With HSE06-D3(BJ)//r2SCAN+rVV10, we obtain for the etch step (*O)2Si(OH)2 + H3PO4(g) → (*O)Si(OH)2(OPO(OH)2) + *OH (H3PO4 breaking the Si-O back bond) on OH-terminated α-quartz SiO2(0001) (geminal silanols, 9.7 OH/nm²) (1.44 nm² slab model) a theoretical gap between the highest occupied and lowest unoccupied levels of the thin slab before reaction, including surface states of 7.64 eV, a highest occupied level of the slab relative to the vacuum level before reaction of -9.30 eV, a slab conduction band minimum (CBM) including surface states, relative to vacuum, before reaction of -1.66 eV, a theoretical band gap of the thin slab at the transition state, including surface states of 7.44 eV and a theoretical band gap of the thin slab with adsorbed products, including surface states of 7.44 eV.

Calculations on the etch step (*Si)SiF3 + HCl(g) → *SiH + SiClF3(g) (HCl breaking the last Si-Si back bond; once the site has reacted with 2 F2) on Si(111), with one F on each top Si atom (1.15 nm² cell) with r2SCAN+rVV10 (remark: an adsorbed atom starts beneath the surface; its k-points omit Γ, so the gap may be too wide) yield a theoretical gap between the highest occupied and lowest unoccupied levels of the thin slab before reaction, including surface states of 1.50 eV.